Simulation summary

amorphous InGaZnO4 (cooled at 270 K/ps), H atom (neighbours Ga at 1.66 Å (which has 2 O), In at 2.06 Å (4 O); nearest O at 2.54 and 2.75 Å) at an O vacancy holding one H (charge 0; as H on metal; the missing O was bonded to 1 In, 1 Ga and 1 Zn; nearest metals Ga at 1.3 Å, Zn at 2.2 Å, In at 2.3 Å, In at 3.1 Å and Ga at 3.5 Å) by DFT-r2SCAN (remark: a learned potential made the glass; it may ionize in a larger cell; this form is never the stable one in HSE06) → net s spin on the atom (in its PAW sphere) 0.055 electrons